First-principles data

Compound  Theory  Remark  Adsorption energy from the free atom (negative if bound) [eV]
a single Ni adatom on Si(100)-(2×1), with one Cl on each dimer atom  rev-vdW-DF2  the same calculation in r2SCAN+rVV10 missed its lab check on metal adatoms; it lies within the top layers, so is no ordinary adatom; the program warned about an electronic state  -4.147
a single Co adatom on Ni(111) under 1.5% of biaxial compression  RPBE  the same calculation in r2SCAN+rVV10 missed its lab check on metal adatoms  -3.087
lone Al ad-atom on Ru(0001)  RPBE  the same calculation in r2SCAN+rVV10 missed its lab check on metal adatoms  -3.736
O_1 on clean GaN(10-10)  HSE06+D3(BJ)//r2SCAN+rVV10  not checked against measurements  -3.124
single Co adatom on the Cu(111) surface alloy with 25 at.% Al in the outermost layer  r2SCAN+rVV10  this method missed its lab check on metal adatoms; the added element's arrangement is assumed  -3.231
single Cu adatom on bare wurtzite ZnO(10-10)  HSE06+D3(BJ)//r2SCAN+rVV10  the same calculation in r2SCAN+rVV10 missed its lab check on metal adatoms  -1.668
single Mo atom adsorbed on the Rh(111) surface at 1/4 ML C coverage  PBEsol  the same calculation in r2SCAN+rVV10 missed its lab check on metal adatoms; the added element's arrangement is assumed  -7.606
Pt/graphene (single adatom)  rev-vdW-DF2  the same calculation in r2SCAN+rVV10 missed its lab check on metal adatoms  -1.869
a single Cl adatom on Ir(111)  PBEsol  not checked against measurements  -3.317
a single Mo adatom on one layer of pseudomorphic Nb on Mo(110)  r2SCAN+rVV10  this method missed its lab check on metal adatoms; the added element's arrangement is assumed  -3.869
a single Mo adatom on Ta(110) with Ag in a quarter of its top layer  r2SCAN+rVV10  this method missed its lab check on metal adatoms; the added element's arrangement is assumed  -4.288
lone Mo ad-atom on Os(0001)  PBEsol  the same calculation in r2SCAN+rVV10 missed its lab check on metal adatoms  -6.250
isolated Co adatom on Co(0001) with 0.25 ML of Au substituted into the surface layer  RPBE  the same calculation in r2SCAN+rVV10 missed its lab check on metal adatoms; the added element's arrangement is assumed  -3.530
a single O adatom on bare TiN(111), ending in Ti  rev-vdW-DF2  not checked against measurements; the program warned about an electronic state  -8.754
single Cu adatom on the W(110) surface alloy with 25 at.% Zr in the outermost layer  RPBE  the same calculation in r2SCAN+rVV10 missed its lab check on metal adatoms; the added element's arrangement is assumed  -3.179
Ru_1 on clean MgO(100)  PBEsol  the same calculation in r2SCAN+rVV10 missed its lab check on metal adatoms  -1.678
single Cl adatom on a WSe2 monolayer  rev-vdW-DF2  not checked against measurements  -1.120
single Pt adatom on Pt(111) at −3% biaxial strain  r2SCAN+rVV10  this method missed its lab check on metal adatoms; the program warned about an electronic state  -4.642
one copper atom adsorbed on a 1T-phase SnS2 monolayer  PBEsol  the same calculation in r2SCAN+rVV10 missed its lab check on metal adatoms  -3.353
a single Mo adatom on bare CoSi2(111), ending in a Si-Co-Si trilayer  RPBE  the same calculation in r2SCAN+rVV10 missed its lab check on metal adatoms  -5.489
a single Ti adatom on Ag(111)  r2SCAN+rVV10  this method missed its lab check on metal adatoms  -2.548